According to r²SCAN+rVV10 with HSE06 band edges, tetragonal TiAl₃(001)/rhombohedral YOF(0001) (remark: this method failed a lab check: a barrier's change between two metals on one substrate) has an electron injection barrier of 1.92 eV and a hole injection barrier of 4.74 eV.